Calculated properties

Formula	Space group	Theory	ΔH_f [eV/atom]	lab value
Cs₃ZnGaO₄ (cesium zinc gallium oxide)	P2₁2₁2₁	DFT (r2SCAN)	-1.7	-
B2 O6 Sr1 Ti1	R3̄	hybrid DFT (HSE06)	-2.9	-
LiSrBi intermetallic	Pnma	r²SCAN+rVV10	-1.0	-
matlockite (lead chlorofluoride)	-	DFT (r2SCAN)	-2.0	formation enthalpy = -534.7 kJ/mol (298 K)
Au1 F1 Se1 Sr1	Cmme	r²SCAN+rVV10	-2.2	-
KNb₃S₆ (potassium niobium sulfide)	P6₃22	DFT (r2SCAN)	-1.4	-
MgPt₅As (magnesium platinum arsenide)	P4/mmm	DFT (r2SCAN)	-0.5	-
HgF2	Pnma	r²SCAN+D4	-1.6	HgF2 (fluorite (C1), Fm-3m): formation enthalpy = -422.6 kJ/mol (298.15 K)